formula; symmetry; case; method; remark; density of states within about 0.4 eV of the Fermi level [states/eV per atom]
CaTi2Ir3; P4/mmm; neutral Ir interstitial, 54-atom cell; r2SCAN+SOC; doubtful; 0.515
Hf₃Co₂Si₃; No. 63; -; rVV10; -; 0.719